Q: What does HSE06 give for TiFe4Si3 (space group P4/mmm)?
A: The theoretical minimum direct energy gap is 1.12 eV, the theoretical E_gap with SO coupling is 1.09 eV and the theoretical min. direct gap (incl. SOC) is 1.09 eV.

Task: estimate the HSE06 result for RbPb2BiCl8 (space group P2/m).
Answer: theoretical minimum direct energy gap 4.03 eV, theoretical E_gap with SO coupling 2.69 eV and theoretical min. direct gap (incl. SOC) 3.05 eV